HSE06 gives MnNiO7V2 (C2, No. 5) (-3% uniaxial strain along [001]) (remark: not the ground state; doubtful: it relaxed to a cell whose proportions differ from the given one's by over 8%) a highest spin magnetic moment among all atomic sites of 4.362 μ_B, a strain energy Es of 3.357 meV/atom and a tension-positive uniaxial stress of -2.831 GPa. PBE+U gives RbK2Co3F9 (P1) a highest spin magnetic moment among all atomic sites of 2.820 μ_B.